* Zr2Rh2BiSb (P-4m2): SCAN (remark: doubtful: it includes the strain energy of another functional's geometry) ZrRhSb–ZrRhBi mixing energy (F-43m endmembers as reference) 1.738 meV atom⁻¹
* Bi3Rh4Zr4Sb (P-43m, #215): vdW-DF3-opt1 ZrRhSb–ZrRhBi mixing energy (F-43m endmembers as reference) 1.443 meV atom⁻¹